LiAlS2 in I-42d
functional: PET-MAD-S 1.6 (machine-learned potential)
shear modulus (Hill average): 23.37 GPa
Young's modulus (Hill average): 60.20 GPa
elastic constant C11: 65.79 GPa
elastic constant C12: 31.47 GPa
elastic constant C13: 41.21 GPa
elastic constant C33: 68.78 GPa